Calculated properties

When the F_i–Li_Ga center in hexagonal gallium(III) nitride (charge -2, spin 1/2, about Cs symmetry, nucleus: Ga with 4 N at 1.88 to 1.97 Å, 1.88 Å from the atom with the most spin) is calculated with PBEsol on HSE06 geometries (remark: the isotropic part lacks core polarization), the isotropic ⁶⁹Ga hyperfine coupling a is -81.8 MHz and the axial ⁶⁹Ga hyperfine coupling b (A∥ = a + 2b) is 2.23 MHz.
When C on O's site next to a vacancy of O in β-Ga2O3 in C2/m (charge -1, spin 1/2, on the O site with 3 Ga at a mean 1.91 Å and the O site with 4 Ga at a mean 2.01 Å, about Cs symmetry, nucleus: Ga with 3 O at 1.86 to 1.89 Å, with the most spin) is calculated with r2SCAN on HSE06 geometries (remark: this charge is never the stable one; the isotropic part lacks core polarization; in a test radical the isotropic part was over 25% off the all-electron value), the isotropic ⁶⁹Ga hyperfine coupling a is 3196 MHz and the axial ⁶⁹Ga hyperfine coupling b (A∥ = a + 2b) is 84.9 MHz.